rhombohedral In2LuAlSe6 (space group R3)
functional: HSE06
calculated VBM–CBM gap: 1.47 eV

NiAs-type AlAs (space group P63/mmc), +2% uniaxial strain along [0001], other dimensions held
functional: HSE06
density of states within about 0.2 eV of the Fermi energy: 0.171 states/eV per atom
mean Fermi velocity ⟨v_F⟩: 6.728 10⁵ m/s
strain energy: 3.737 meV per atom
uniaxial normal stress (compression negative): 3.304 GPa

tetragonal Na2InGaSe4 (space group I-4), under 0.5 GPa
functional: r2SCAN
cell volume per atom: 27.8 Å^3/atom

tetragonal ordered Mg0.5Zn0.5Te (space group P-4m2), -1.2% uniaxial strain parallel to [001]
functional: DD-r2SCANH
calculated VBM–CBM gap: 2.80 eV

trigonal Pt2Rh (space group P-3m1)
functional: HSE06
calculated VBM–CBM gap: 0.00 eV

orthorhombic CdSn3O4 (space group Amm2)
functional: r2SCAN+D3(BJ)
calculated VBM–CBM gap: 0.00 eV

hexagonal MgPbS2 (space group P63mc)
functional: r2SCAN+rVV10+SOC
formation energy: -1.05 eV/atom

tetragonal NbFeNiSi2 (space group I-4m2)
functional: optPBE-vdW
lowest optical-branch frequency at the BZ center (negative for an imaginary mode): 134.3 1/cm

rhombohedral Mg2NH (space group R-3m)
functional: r2SCAN
formation energy: -0.68 eV/atom

monoclinic Ru3Co2Al5 (space group P2/m)
functional: r2SCAN
formation energy: -0.65 eV/atom

trigonal Pt7Ni2 (space group P-31m), +2.4% biaxial strain in (11-20), no Poisson relaxation
functional: PBEsol
calculated VBM–CBM gap: 0.00 eV

TiMoSi (space group P4/nmm)
functional: MVS
density of states within about 0.2 eV of the Fermi energy: 0.626 states/eV per atom